Calculated properties

Q: What does PBEsol+SOC give for ThNi2H2 (P6/mmm)?
A: The temperature coefficient of resistivity at 300 K is 0.41 % per K, the 77 K resistivity is 3.0 μΩ cm, the electrical resistivity ρ at 300 K of a 8 nm wire oriented along the most favourable of the three axes is 17 μΩ cm, the current-weighted electron mean free path at 300 K is 6.5 nm, the Drude momentum relaxation time at 300 K is 11 fs and the Wiedemann–Franz estimate of κ$_{e}$ at T = 300 K is 43 W/m-K.

Task: estimate the r2SCAN meta-GGA result for AuCu3-type PrSn$_{3}$.
Answer: temperature coefficient of resistivity at 300 K 0.34 % per K, 77 K resistivity 6.9 μΩ cm, electrical resistivity ρ at 300 K of a 8 nm wire oriented along the most favourable of the three axes 43 μΩ cm, current-weighted electron mean free path at 300 K 3.5 nm, Drude momentum relaxation time at 300 K 3.0 fs and Wiedemann–Franz estimate of κ$_{e}$ at T = 300 K 24 W/m-K

Q: What does r2SCAN meta-GGA give for cubic Y$_{3}$Ni$_{6}$Al$_{2}$ (Im$\bar{3}$m)?
A: The temperature coefficient of resistivity at 300 K is 0.37 % per K, the 77 K resistivity is 8.5 μΩ cm, the electrical resistivity ρ at 300 K of a 8 nm wire oriented along the most favourable of the three axes is 98 μΩ cm, the current-weighted electron mean free path at 300 K is 5.4 nm, the Drude momentum relaxation time at 300 K is 17 fs and the Wiedemann–Franz estimate of κ$_{e}$ at T = 300 K is 12 W/m-K.

Task: estimate the r2SCAN meta-GGA result for cubic tungsten (Im$\bar{3}$m).
Answer: temperature coefficient of resistivity at 300 K 0.37 % per K, 77 K resistivity 0.66 μΩ cm, electrical resistivity ρ at 300 K of a 8 nm wire oriented along the most favourable of the three axes 18 μΩ cm, current-weighted electron mean free path at 300 K 19 nm, Drude momentum relaxation time at 300 K 17 fs and Wiedemann–Franz estimate of κ$_{e}$ at T = 300 K 140 W/m-K

Task: estimate the PBEsol+SOC result for cubic hafnium dodecaboride (Fm$\bar{3}$m).
Answer: temperature coefficient of resistivity at 300 K 0.39 % per K, 77 K resistivity 3.6 μΩ cm, electrical resistivity ρ at 300 K of a 8 nm wire oriented along the most favourable of the three axes 28 μΩ cm, current-weighted electron mean free path at 300 K 6.5 nm, Drude momentum relaxation time at 300 K 5.6 fs and Wiedemann–Franz estimate of κ$_{e}$ at T = 300 K 37 W/m-K

Task: estimate the r2SCAN meta-GGA result for β-molybdenum monoboride (Cmcm).
Answer: temperature coefficient of resistivity at 300 K 0.42 % per K, 77 K resistivity 1.1 μΩ cm, electrical resistivity ρ at 300 K of a 8 nm wire oriented along the most favourable of the three axes 18 μΩ cm, current-weighted electron mean free path at 300 K 6.5 nm, Drude momentum relaxation time at 300 K 8.2 fs and Wiedemann–Franz estimate of κ$_{e}$ at T = 300 K 58 W/m-K

Q: What does r2SCAN meta-GGA give for cubic Co$_{2}$PdTe$_{4}$ (Fd$\bar{3}$m)?
A: The temperature coefficient of resistivity at 300 K is 0.36 % per K, the 77 K resistivity is 8.3 μΩ cm, the electrical resistivity ρ at 300 K of a 8 nm wire oriented along the most favourable of the three axes is 89 μΩ cm, the current-weighted electron mean free path at 300 K is 8.7 nm, the Drude momentum relaxation time at 300 K is 14 fs and the Wiedemann–Franz estimate of κ$_{e}$ at T = 300 K is 15 W/m-K.

Q: What does r2SCAN meta-GGA give for tetragonal CoPdP (P4/nmm)?
A: The temperature coefficient of resistivity at 300 K is 0.37 % per K, the 77 K resistivity is 3.8 μΩ cm, the electrical resistivity ρ at 300 K of a 8 nm wire oriented along the most favourable of the three axes is 63 μΩ cm, the current-weighted electron mean free path at 300 K is 17 nm, the Drude momentum relaxation time at 300 K is 32 fs and the Wiedemann–Franz estimate of κ$_{e}$ at T = 300 K is 30 W/m-K.